According to r²SCAN, Ta₃CN₂ (Ima2) has a cell parameter a of 5.851 Å, a unit-cell edge length b of 9.041 Å, a c of 5.271 Å, a crystal density of 13.88 g/cm3 and an average nearest-neighbor distance of 2.087 Å. According to HSE06, CoNi₂Ga (P4/mmm) ([001] axis strained by -3%, remaining dimensions unchanged) has a N(E) within ~0.2 eV of EF of 0.239 states/eV per atom, a spin polarisation in the vicinity of the Fermi level of 10.74 % and a max. atomic spin moment ms of 1.773 μ_B.